Compound  Space group  Method  Remark  Formation energy [eV per atom]
cubic Al4LaSc  No. 216  TM  -  -0.44
tetragonal Br4Cs2F2V  No. 139  DFT-PBEsol  -  -1.96
rhombohedral GaLaNi2  No. 166  r2SCAN+rVV10  -  -0.50
monoclinic S2Sc6Te3  No. 5  vdW-DF-cx  doubtful: it includes the strain energy of another functional's geometry  -1.34
monoclinic Ca3Cl6Hg3O6Pb2Sn  No. 8  DFT-HSE06  -  -1.57
tetragonal HfZrO4 (hafnium zirconate)  No. 125  DFT-HSE06  -  -3.57
MgCuInTe3  Cm  DFT (LDA)  doubtful: it includes the strain energy of another functional's geometry  -0.39
tetragonal C2GaInSc4Y2  No. 139  r2SCAN+D3(BJ)  -  -0.78
monoclinic S3Se9Ta4  No. 6  r2SCAN+D3(BJ)  -  -0.82
CaLa2Te3  P-3m1  BLYP  doubtful: it includes the strain energy of another functional's geometry  -1.62
cubic CaSe4Sn3  No. 221  DFT-PBEsol  -  -0.85
Hf2ZrCrN4  Pmmm  r2SCAN+rVV10  -  -1.69